Compound  Case  Functional  Remark  Energy of the product relative to the separated reactants [eV]
otherwise H-passivated 4H-SiC(000-1) surface with bilayer-high steps  reaction CH3Cl(g) → CH3* + Cl* (dissociative adsorption) at two neighbouring atoms of a step's edge (bare Si and bare Si), lateral cell area of 2.62 nm²  ωB97M-V//r²SCAN+rVV10  not checked against measurements; a structure isn't fully relaxed; its electronic state is in doubt  -5.20